* orthorhombic BaO2 (Pnma, No. 62): PBEsol computed widest DOS gap near the Fermi level EF 3.444 eV, computed ε(lowest unoccupied) − ε(highest occupied) 3.444 eV
* rhombohedral Y2ScAlN4 (R-3m, No. 166), neutral missing Y atom (v_Y), 32-atom cell, from the pure elements: PBE energy of formation 7.9 eV
* rhombohedral HfZr (R-3m, No. 166), neutral Hf antisite on the Zr site (Hf_Zr), 32-atom cell: PBEsol DOS near EF (about ±0.4 eV) 1.406 states/eV per atom
* trigonal Al2NP(11-20) surface (P3m1, No. 156), 7.0 Å film: PBE E_vac − E_CBM 3.8 eV